Computed values

MoReS4 (#187) by PBE => density of states at the Fermi energy 0.928 states/eV per atom
Ni2PdSn (#225) by r2SCAN => density of states at the Fermi energy 0.555 states/eV per atom, ⟨vF⟩ 6.176 10⁵ m/s